{"formula": "Ca2Mn2N", "sg": "P4/mmm", "case": "-0.5% biaxial strain in the (001) plane", "xc": "r2SCAN+rVV10", "calculated band gap [eV]": 0.00}
{"formula": "trigonal HfV4S5Se5", "sg": "P3m1", "xc": "rSCAN", "calculated band gap [eV]": 0.00}